{"formula": "amorphous InGaZnO4 of low density (5.53 g/cm³)", "case": "Zn atom (bonded to 4 O at 1.89 to 2.03 Å), defect-free, quenched sample 1", "xc": "HSE06 on r²SCAN geometries", "remark": "such values missed their lab check; a learned potential made the glass", "C_Q (e²qQ/h) of ⁶⁷Zn [MHz]": 21.6}